| Compound | Symmetry | Case | observed | Theory | Remark | Result |
|---|---|---|---|---|---|---|
| orthorhombic Hg4MgSe7Zn2 | #44 | - | - | DFT (r2SCAN) | - | formation energy -0.57 eV per atom |
| rhombohedral LuSe2Tl | #166 | - | - | PET-OMat-S (machine-learned potential) | - | volume 28.5 Å³ per atom |
| orthorhombic iron tetraboride (FeB4) | #58 | +3% biaxial strain in the (001) plane | - | DFT (r2SCAN) | - | density of states within about 0.2 eV of the Fermi level 0.376 states/eV per atom; energy relative to the unstrained cell 25.93 meV/atom; mean in-plane stress, positive in tension 18.83 GPa |
| orthorhombic Cu3Pt3Rh2 | #21 | - | - | DFT (PBEsol) | - | density of states within about 0.2 eV of the Fermi level 1.229 states/eV per atom; shear modulus (Hill average) 83.23 GPa; Young's modulus (Hill average) 224.1 GPa; Poisson's ratio (Hill average) 0.346; longitudinal speed of sound in a polycrystal 4.823 km/s; transverse speed of sound in a polycrystal 2.341 km/s |
| hexagonal GeReTa | #189 | on the lattice of TaCrGe | - | DFT (r2SCAN) | - | density of states within about 0.2 eV of the Fermi level 0.645 states/eV per atom |
| rhombohedral Cu4PtZn2 | #160 | - | - | PET-OMat-S (machine-learned potential) | - | elastic constant C44 28.94 GPa; Poisson's ratio (Hill average) 0.366; longitudinal speed of sound in a polycrystal 4.157 km/s; transverse speed of sound in a polycrystal 1.914 km/s; elastic Debye temperature 270.9 K |
| hexagonal BaMoSe3 | #194 | at 4 GPa | - | hybrid DFT (HSE06) | - | largest spin moment on one atom 1.501 μB |
| monoclinic ordered Al0.5Ga0.5NbO4 | #8 | -0.5% uniaxial strain along [001] | - | DFT (r2SCAN) | doubtful | hole mass (harmonic mean over directions) 2.648 m_e |
| cubic barium zirconium oxide | - | -1% biaxial strain in the (110) plane | unstrained BaZrO3 (cubic perovskite, Pm-3m): density = 6.23 g/cm³ (theoretical density) | DFT (r2SCAN) | - | density 6.259 g/cm³; mean distance to the nearest neighbour 2.261 Å; shortest distance from Zr to its first shell of neighbours 2.082 Å; longest distance from Zr to its first shell of neighbours 2.099 Å; strain normal to the (110) plane 0.676 % |
| HfTiV2N4 | Pmm2 | - | - | DFT (r2SCAN) | - | volume 9.7 Å³ per atom |
| orthorhombic AuCu3 | #25 | - | AuCu3 (phase not stated): formation enthalpy = -6.84 kcal/mol (298.15 K) | AM05 | - | formation energy 0.04 eV per atom |
| trigonal Au2Ga2Sn | #156 | - | - | DFT (PBEsol) | doubtful | density of states within about 0.2 eV of the Fermi level 0.430 states/eV per atom |
| monoclinic C5H14ClN3 | #14 | at 6 GPa | - | HSE06+D3 | - | computed band gap 5.75 eV |
| monoclinic O16SeSr2TeV4 | #12 | +1% uniaxial strain along [100] | - | DFT (PBEsol) | - | mean electron effective mass 1.15 electron masses |
| BeHg3S2Se2 | R3m | - | - | TPSSh | - | computed band gap 0.35 eV |
| ErSeBr | Pmmn | on the lattice of ErSeI | - | rVV10 | - | largest spin moment on one atom 2.780 μB |
| monoclinic ordered In0.25Ga0.125Al0.625N | #8 | - | - | DFT (r2SCAN) | - | lowest optical phonon at the zone centre (negative if imaginary) 93.35 cm⁻¹; mean electronic relative permittivity 4.984; long-wavelength refractive index (mean over directions) 2.232 |
| orthorhombic ordered In0.75Ga0.25P | #38 | +1.5% biaxial strain in the (001) plane | - | DFT (PBEsol) | - | mean electron effective mass 0.05 electron masses |
| monoclinic Ag3KNa2O6 | #12 | - | - | r²SCAN+D4 | doubtful: it includes the strain energy of another functional's geometry | formation energy -0.79 eV per atom |
| tetragonal CoNi9Pd2 | #123 | - | - | DFT (PBEsol) | - | computed band gap 0.00 eV |
| orthorhombic Ir5Mn2Rh5 | #47 | - | - | TM | - | net magnetic moment 0.33 μB per atom |
| MgAu5Sn | P4/mmm | - | - | PET-OMat-S (machine-learned potential) | - | formation energy -0.26 eV per atom |
| Sr2PdAuIn4 | Amm2 | - | - | r²SCAN+rVV10 | - | formation energy -0.66 eV per atom |
| trigonal Au2Ca3Hg2Sb4 | #164 | - | - | MACE-MPA-0 (machine-learned potential) | - | elastic constant C44 1.20 GPa; Poisson's ratio (Hill average) 0.416 |